Calculated properties

- the gas-phase reaction VCl4 + NH3 → VCl3(NH2) + HCl: ωB97M-V//PBE0-D3(BJ) (remark: not checked against measurements; the barrier from the reactants' complex may be much higher) ΔH^‡ at 298 K for one step, referenced to isolated reactants 69.4 kJ/mol, ΔG‡ (298 K, 1 bar), one step, relative to separated reactants 110 kJ/mol, ΔG‡ (500 K, 1 bar), one step, relative to separated reactants 139 kJ/mol, ΔG‡ (700 K, 1 bar), one step, relative to separated reactants 167 kJ/mol
- the gas-phase reaction HF + cyclo[CH2SiH2CH2SiH2] → CH3SiH2CH2SiH2F, second reactant: a molecular model of a carbosilane ring of two Si; surface modeled: a low-k organosilicate: CCSD(T)//ωB97X-D3(BJ) (remark: not checked against measurements) enthalpy of activation at 298 K (singlet pathway, from separated reactants) 108.3 kJ/mol
- the gas-phase reaction AlEt2Cl + H2O → AlEt2(OH) + HCl: ωB97M(2)//ωB97M-V (remark: not checked against measurements; the saddle lies below the separated products; the reactants first form a complex; the barrier from the reactants' complex may be much higher) ΔH^‡ at 298 K for one step, referenced to isolated reactants 1.1 kJ/mol
- gas-phase protolysis Rh(CH2CHCHCH2)Cp + N2H4 → Rh(CH2CHCHCH2)(NH2NH) + CpH: ωB97M-V//ωB97X-D3(BJ) (remark: this method missed its lab check on activation energies; the saddle lies below the separated products) enthalpy of activation at 298 K (singlet pathway, from separated reactants) 142.5 kJ/mol
- gas-phase reaction Zr(NMe2)(OMe)3 → ZrH(OMe)3 + MeN=CH2: PBE0-D3(BJ) (remark: not checked against measurements; the saddle lies below the separated products) ΔH‡ (298 K), one step 174.8 kJ/mol, molar entropy of activation for one step at 298 K and 1 bar -16 J/(mol K)
- gas-phase reaction TeHEt → TeH2 + C2H4: ωB97M-V//PBE0-D3(BJ) (remark: not checked against measurements; spin-contaminated) ΔH‡ (298 K), one step 214.5 kJ/mol, single-step Gibbs free energy barrier at 298 K and 1 bar 207 kJ/mol, single-step Gibbs free energy barrier at 500 K and 1 bar 203 kJ/mol, single-step Gibbs free energy barrier at 700 K and 1 bar 199 kJ/mol
- gas-phase reaction ZnH(OiPr) → Zn + iPrOH: ωB97M-V//PBE0-D3(BJ) (remark: not checked against measurements) ΔH‡ (298 K), one step 272.4 kJ/mol, single-step Gibbs free energy barrier at 298 K and 1 bar 268 kJ/mol, single-step Gibbs free energy barrier at 500 K and 1 bar 265 kJ/mol, single-step Gibbs free energy barrier at 700 K and 1 bar 262 kJ/mol
- the gas-phase reaction CH3CH2CH2N(CH3)CH3 → HN(CH3)2 + CH3CHCH2: r2SCAN+rVV10//PBE0-D3(BJ) (remark: the same calculation in ωB97M-V missed its lab check on main-group barriers) enthalpy of activation at 298 K for a single step 270.3 kJ/mol
- gas-phase reaction ZrCl3(NHEt) → ZrHCl3 + HN=CHMe: ωB97M-V//PBE0-D3(BJ) (remark: not checked against measurements; the saddle lies below the separated products) ΔH‡ (298 K), one step 158.8 kJ/mol, single-step Gibbs free energy barrier at 298 K and 1 bar 163 kJ/mol, single-step Gibbs free energy barrier at 500 K and 1 bar 165 kJ/mol, single-step Gibbs free energy barrier at 700 K and 1 bar 166 kJ/mol
- gas-phase reaction SnMe3(NEt2) → SnHMe3 + EtN=CHMe: ωB97M-V//PBE0-D3(BJ) (remark: not checked against measurements) ΔH‡ (298 K), one step 244.7 kJ/mol, single-step Gibbs free energy barrier at 298 K and 1 bar 247 kJ/mol, single-step Gibbs free energy barrier at 500 K and 1 bar 247 kJ/mol, single-step Gibbs free energy barrier at 700 K and 1 bar 247 kJ/mol
- gas-phase reaction In(OiPr)3 + H2O → In(OH)(OiPr)2 + iPrOH: PBE0-D3(BJ) (remark: not checked against measurements; the saddle lies below the separated products; the reactants first form a complex; the barrier from the reactants' complex may be much higher) ΔH^‡ at 298 K for one step, referenced to isolated reactants -54.0 kJ/mol, ΔS^‡ of the elementary step at 298 K and 1 bar, vs. separated reactants -148 J/(mol K)
- abstraction reaction MoCl₄ + CH₃ → MoCl₃ + CH₃Cl in the gas phase: r2SCAN-D4//ωB97X-D3(BJ) (remark: the same calculation in ωB97M-V missed its lab check on activation energies) 298 K activation enthalpy along the spin-quartet route from the free reactants 22.3 kJ/mol
- gas-phase reaction ZnCl(StBu) → ZnCl(SH) + Me2C=CH2: PBE0-D3(BJ) (remark: not checked against measurements) ΔH‡ (298 K), one step 206.8 kJ/mol, molar entropy of activation for one step at 298 K and 1 bar 26 J/(mol K)
- the gas-phase reaction AlMe2(vinyl) → AlHMe2 + C2H2: CCSD(T)//PBE0-D3(BJ) (remark: not checked against measurements) ΔH‡ (298 K), one step 194.5 kJ/mol
- gas-phase reaction Co(Me-amd)2 → Co(Me-amd)(CH3) + CH3NCNCH3, Me-amd: N,N'-dimethylacetamidinate: r2SCAN-D4//PBE0-D3(BJ) (remark: the same calculation in ωB97M-V missed its lab check on main-group barriers; the saddle lies below the separated products; a ground state's spin is unsure; a bond opens before this saddle, over an unknown barrier) enthalpy of activation at 298 K for a single step 212.6 kJ/mol
- gas-phase reaction Zr(vinyl)4 → ZrH(vinyl)3 + C2H2: CCSD(T)//ωB97M-V (remark: not checked against measurements; the saddle lies below the separated products) ΔH‡ (298 K), one step 153.4 kJ/mol
- gas-phase reaction Sn(iPr)(NMe2)3 + NH3 → Sn(iPr)(NH2)(NMe2)2 + HNMe2: r2SCAN-D4//PBE0-D3(BJ) (remark: not checked against measurements; the barrier from the reactants' complex may be much higher) ΔH^‡ at 298 K for one step, referenced to isolated reactants 29.9 kJ/mol
- gas-phase reaction SiMe3(NHSiMe3) + HF → SiMe3F + SiMe3(NH2): PBE0-D3(BJ) (remark: not checked against measurements; the barrier from the reactants' complex may be much higher) ΔH^‡ at 298 K for one step, referenced to isolated reactants 40.6 kJ/mol, ΔS^‡ of the elementary step at 298 K and 1 bar, vs. separated reactants -154 J/(mol K)
- gas-phase reaction B(OEt)3 + H2O → B(OH)(OEt)2 + EtOH: PBE0-D3(BJ) (remark: not checked against measurements; the barrier from the reactants' complex may be much higher) ΔH^‡ at 298 K for one step, referenced to isolated reactants 84.5 kJ/mol, ΔS^‡ of the elementary step at 298 K and 1 bar, vs. separated reactants -153 J/(mol K)
- the gas-phase reaction Al(CH3O)(CH3)2 → AlH(CH3)2 + HCHO: optB88-vdW//PBE0-D3(BJ) (remark: the same calculation in ωB97M-V missed its lab check on main-group barriers; the saddle lies below the separated products) enthalpy of activation at 298 K for a single step 173.4 kJ/mol
- formation of MoH(NH₂)I₄ from MoI₄ and NH₃ by gas-phase oxidative addition: PBE0-D3(BJ)//ωB97X-D3(BJ) (remark: the same calculation in ωB97M-V missed its lab check on activation energies) transition-state enthalpy relative to the separated reactants at 298 K for the triplet pathway 169.9 kJ/mol
- gas-phase reaction LiEt → LiH + C2H4: PBE0-D3(BJ) (remark: not checked against measurements; the saddle lies below the separated products) ΔH‡ (298 K), one step 67.0 kJ/mol, molar entropy of activation for one step at 298 K and 1 bar -13 J/(mol K)
- formation of RuO₃(CH₃O)(OH) from RuO₄ and CH₃OH via gas-phase addition: CCSD(T)//ωB97X-D3(BJ) (remark: not checked against measurements; its basis overbinds saddles with such heavy atoms, so the barrier is probably too low) enthalpy of activation at 298 K (singlet pathway, from separated reactants) 107.5 kJ/mol
- gas-phase reaction In(acac)3 + NH3 → In(NH2)(acac)2 + Hacac, acac: acetylacetonato: ωB97M-V (remark: not checked against measurements; the saddle lies below the separated products; the barrier from the reactants' complex may be much higher) ΔH^‡ at 298 K for one step, referenced to isolated reactants 81.9 kJ/mol, ΔG‡ (298 K, 1 bar), one step, relative to separated reactants 124 kJ/mol, ΔG‡ (500 K, 1 bar), one step, relative to separated reactants 155 kJ/mol, ΔG‡ (700 K, 1 bar), one step, relative to separated reactants 186 kJ/mol, ΔS^‡ of the elementary step at 298 K and 1 bar, vs. separated reactants -143 J/(mol K)